Computed values

MS1 gives ruthenium nitride (RuN4) in No. 2 (remark: doubtful: the average over energy may be far from the value at the Fermi level itself, and can even change the other way) a density of states within about 0.2 eV of the Fermi level of 0.221 states/eV per atom.

DFT-LDA predicts that thallium tungsten oxide (Tl6WO12) in No. 148 (+4.5% shear strain between [11-20] and [0001]) has a computed band gap of 0.21 eV.

MACE-MPA-0 (machine-learned potential) predicts that the Co-Pd-Ni compound CoPdNi in No. 44 (+1.6% biaxial strain in the (001) plane) has an energy relative to the unstrained cell of 6.092 meV/atom and a mean in-plane stress, positive in tension of 4.769 GPa.

rev-vdW-DF2 predicts that Br3 F1 in No. 36 has a mean electron mass of 0.57 m_e.

PBEsol+DMFT predicts that C10H14FeN4O12 in P-1 (at 8 GPa) has a largest lasting moment of a d shell in the paramagnet of 3.840 μB and a largest instantaneous moment of a d shell of 3.868 μB.

MS2 gives the Fe-Co-Pt-Pd compound FeCoPtPd in No. 47 a density of states within about 0.2 eV of the Fermi level of 0.416 states/eV per atom, a mean Fermi velocity of 5.414 10⁵ m/s, a spin polarisation near the Fermi level of -12.97 % and a largest spin moment on one atom of 3.158 μB.

GGA-PBEsol gives SrPb5Te6 in C2/m a mean electron mass of 0.15 m_e.

GGA-PBEsol predicts that the Ir-Co compound IrCo8 in No. 139 (at 8 GPa) has a lattice constant a of 7.377 Å, a lattice constant c of 3.477 Å, a density of 11.65 g/cm³, a mean distance to the nearest neighbour of 2.402 Å, a shortest distance from Co to its first shell of neighbours of 2.388 Å and a longest distance from Co to its first shell of neighbours of 2.526 Å.